optB88-vdW predicts that orthorhombic InAlPSb in Pmm2 (+0.75% uniaxial strain along [100]) has a strain energy per atom of 0.386 meV atom⁻¹ and a tension-positive uniaxial stress of 0.581 GPa.
EAM (force field) gives CoCu in P-6m2 an elastic stiffness coefficient c44 of 49.46 GPa, a νH of 0.311, a polycrystalline longitudinal elastic wave velocity vl of 5.010 km/s, a polycrystalline shear wave velocity of 2.624 km/s and an elastic Debye temperature θD of 387.3 K.